{"formula": "TiNb2", "sg": "Fd-3m, #227", "xc": "PBEsol", "density of states within about 0.2 eV of the Fermi level [states/eV per atom]": 2.032, "Drude plasma energy (mean over directions) [eV]": 4.391, "resistivity times mean free path, ρλ (mean over directions) [10⁻¹⁶ Ω m²]": 6.727}
{"formula": "GaAl4P5", "sg": "I-4m2", "case": "on the lattice of GaAl4As5", "xc": "PBEsol", "lowest optical phonon at the zone centre (negative if imaginary) [cm⁻¹]": 86.61, "mean electronic relative permittivity": 9.191, "long-wavelength refractive index (mean over directions)": 3.032, "birefringence (extraordinary less ordinary index)": -0.011}
{"formula": "Na3TaS4", "sg": "P-43m", "xc": "r2SCAN", "energy of formation [eV per atom]": -1.30}
{"formula": "PtAg3", "sg": "P4/mmm", "xc": "PBEsol", "volume [Å³ per atom]": 16.1}